Computed values

1. monoclinic GePoTe (space group P2_1/m, monoclinic): rev-vdW-DF2 computed band gap E_g 0.0 eV
2. orthorhombic Ta2Zn3Pt3 (space group Pmc2_1, orthorhombic), (2,2) superlattice: HISS computed band gap E_g 0.0 eV
3. FePtCo2Pd8 (space group Pm): HSE06 hybrid DFT computed band gap E_g 0.0 eV
4. orthorhombic sodium metasilicate (space group Cmc2_1, orthorhombic): evGW0@r²SCAN computed band gap E_g 7.2 eV
5. hexagonal TaNbIr6 (space group P-6m2, hexagonal), (1,1) superlattice: HSE06 hybrid DFT computed band gap E_g 0.0 eV
6. Po3Bi2, 2D form, two monolayers stacked with a 180° twist, polonium above polonium: rev-vdW-DF2 (remark: doubtful: the gap is so narrow that the bands may be crossed or inverted) computed band gap E_g 0.1 eV
7. trigonal Zr2PdAuGa2 (space group P-3m1, trigonal), (2,2) superlattice: HSE06 hybrid DFT computed band gap E_g 0.0 eV
8. rock-salt lead selenide: mBJ computed band gap E_g 1.0 eV; vs experiment: band gap = 0.26 eV (rocksalt, direct)